First-principles data

[RPA@r2SCAN] Nb3Cr2 [I4/mmm]: heat of formation = 0.06 eV/atom
[RPA@PBEsol] TaCo [Pm-3m] (remark: not the ground state; doubtful: it includes the strain energy of another functional's geometry): heat of formation = -0.10 eV/atom
[GGA-PBEsol] CoTiRhSe4 [Cm]: heat of formation = -0.68 eV/atom
[PET-MAD-S 1.6 (machine-learned potential)] ordered Hf2In0.5Al0.5 [Cmmm]: heat of formation = -0.22 eV/atom
[LDA] ReNi4 [I4/m]: heat of formation = -0.11 eV/atom
[GGA-PBEsol] UPt2Si2 [P4/nmm]: heat of formation = -0.76 eV/atom
[HSE06] La2PdMgSb2O2 [P-4m2] (remark: doubtful: it includes the strain energy of another functional's geometry): heat of formation = -2.03 eV/atom
[PET-OMat-S (machine-learned potential)] CrRu2ZnCd [Pmmn]: heat of formation = 0.10 eV/atom
[RPA@r2SCAN] PdAuAgSn2 [P3m1] (remark: doubtful: it includes the strain energy of another functional's geometry): heat of formation = -0.15 eV/atom
[GGA-PBEsol] InGaAl2N3P [Ima2]: heat of formation = -0.54 eV/atom
[r²SCAN] Ge4SSeTe2 [R3m], R3m order with 10% unlike pairs: heat of formation = -0.08 eV/atom
[vdW-DF2] Ti3Sb4 [I4/mmm] (remark: doubtful: it includes the strain energy of another functional's geometry): heat of formation = 0.04 eV/atom
[r²SCAN] Au3Cu7 [C2/m]: heat of formation = -0.04 eV/atom
[TM] SrPd2O6 [P-31m]: heat of formation = -0.90 eV/atom
[GGA-PBEsol] NiAgPd3Al [P-6m2]: heat of formation = -0.24 eV/atom
[r2SCAN+SOC] CaRh3Si2 [P6/mmm]: heat of formation = -0.95 eV/atom
[GGA-PBEsol] Mg3Y3Au2Cu [P-62m]: heat of formation = -0.54 eV/atom
[GGA-PBEsol] Sc2AuGa3 [P3m1]: heat of formation = -0.72 eV/atom
[SevenNet-l3i5 (machine-learned potential)] HfZrGe2O8 [P-42m]: heat of formation = -2.28 eV/atom
[PET-OMat-S (machine-learned potential)] SnHg2STe2 [P-3m1]: heat of formation = -0.08 eV/atom
[HSE06] Pb3CGe2 [P-4m2] (remark: doubtful: it includes the strain energy of another functional's geometry): heat of formation = 0.83 eV/atom
[PET-OMat-S (machine-learned potential)] Nb2Co3NiSi4 [P-4m2]: heat of formation = -0.56 eV/atom
[r²SCAN] V2MoO8 [C2/m]: heat of formation = -2.29 eV/atom
[GGA-PBEsol] PbSi5Ge6 [P3m1]: heat of formation = 0.12 eV/atom
[HSE06] FeCo9Pd2 [P3m1]: heat of formation = -0.14 eV/atom
[SevenNet-l3i5 (machine-learned potential)] Sc2MnCuGe4 [Amm2]: heat of formation = -0.44 eV/atom
[r2SCAN+D3(BJ)] C16H22Br6F2N2Pb [P-1]: heat of formation = -0.36 eV/atom
[GGA-PBEsol] Ge7SSe5Te [R3m] (remark: doubtful: it relaxed to a cell whose proportions differ from the given one's by over 8%): heat of formation = -0.22 eV/atom
[LDA] AgCu7 [Fm-3m]: heat of formation = 0.06 eV/atom
[GGA-PBEsol] Lu9ZnGa2 [Cmmm]: heat of formation = -0.24 eV/atom
[MACE-MPA-0 (machine-learned potential)] PtTe5 [Cmmm]: heat of formation = -0.17 eV/atom
[GGA-PBEsol] LaPtPdIn [P63mc]: heat of formation = -0.85 eV/atom